Calculated properties

Within r2SCAN, orthorhombic LiMnO<sub>2</sub> (biaxially strained by +1.5% in the (010) plane) is found to have a net magnetic moment of 0.0 μB per atom.